Computed values

Task: estimate the DFT (PBEsol) result for SnS2 [P21].
Answer: ΔHf -0.26 eV per atom
Experimentally, SnS2 (berndtite, P-3m1) has a formation enthalpy of -153.6 kJ/mol, or -0.53049 eV/atom (298 K).